Simulation summary

| Formula | Symmetry | System | Method | Remark | Result |
|---|---|---|---|---|---|
| orthorhombic Si3C | Imm2, #44 | fixed Ge3C cell | PBEsol | - | density of states within about 0.2 eV of the Fermi level 0.211 states/eV per atom |
| TiNbGe | I4/mmm | on the lattice of TiVGe | r²SCAN+rVV10 | - | density of states within about 0.2 eV of the Fermi level 0.435 states/eV per atom |
| PtSnTe3S | P3m1 | -1% uniaxial strain along [11-20] | rVV10 | - | density of states within about 0.2 eV of the Fermi level 0.517 states/eV per atom; energy relative to the unstrained cell 0.397 meV/atom; uniaxial stress, positive in tension -0.542 GPa |
| tetragonal Pt2Mo5Nb | P-4m2, #115 | - | optB88-vdW | - | density of states within about 0.2 eV of the Fermi level 1.133 states/eV per atom |
| orthorhombic GaRe5 | Cmmm, #65 | -1.5% (100) biaxial strain | MS-PBEl | - | density of states within about 0.2 eV of the Fermi level 0.928 states/eV per atom |
| A15 V3Ge | Pm-3n, #223 | uniaxial strain ε = -1.5% along [001] | TM | - | density of states within about 0.2 eV of the Fermi level 1.452 states/eV per atom; energy relative to the unstrained cell 2.406 meV/atom; uniaxial stress, positive in tension -4.285 GPa |
| VTiSi | I4/mmm | - | HSE03 | - | density of states within about 0.2 eV of the Fermi level 0.600 states/eV per atom |
| Al5N4Sb | I-4m2 | - | PBEsol | - | density of states within about 0.2 eV of the Fermi level 0.244 states/eV per atom |
| VSe2 | P63/mmc | on the lattice of VS2 | PBEsol | - | density of states within about 0.2 eV of the Fermi level 0.739 states/eV per atom; spin polarisation near the Fermi level -13.42 %; largest spin moment on one atom 0.451 μB |
| cubic GaCu2Zr | Fm-3m, #225 | -2.25% strain along [111], no Poisson relaxation | HISS+SOC | - | density of states within about 0.2 eV of the Fermi level 0.221 states/eV per atom; mean Fermi velocity 9.871 10⁵ m/s; energy relative to the unstrained cell 5.874 meV/atom; uniaxial stress, positive in tension -5.974 GPa |
| Y2AgAl7 | P-4m2 | - | HSE06 | - | density of states within about 0.2 eV of the Fermi level 0.295 states/eV per atom |
| ZrMoSe4 | P-6m2 | on the lattice of TiMoSe4 | BEEF-vdW | - | density of states within about 0.2 eV of the Fermi level 0.187 states/eV per atom |
| Hf4InC2As | P-6m2 | - | PBEsol | - | density of states within about 0.2 eV of the Fermi level 0.405 states/eV per atom; shear modulus (Hill average) 97.49 GPa; Young's modulus (Hill average) 241.3 GPa; elastic constant C11 273.4 GPa; elastic constant C12 83.87 GPa; elastic constant C13 98.22 GPa |
| hexagonal Al3ZnSc3Ge2 | P-62m, #189 | - | TASK | - | density of states within about 0.2 eV of the Fermi level 0.385 states/eV per atom |
| orthorhombic Sc4Sb2AsTe | Cmmm, #65 | fixed Sc4Bi2AsTe cell | HSE06 | - | density of states within about 0.2 eV of the Fermi level 0.302 states/eV per atom |
| hexagonal GaHf2N | P63/mmc, #194 | uniaxial strain ε = +1.5% along [1-100] | LDA | doubtful | density of states within about 0.2 eV of the Fermi level 0.304 states/eV per atom |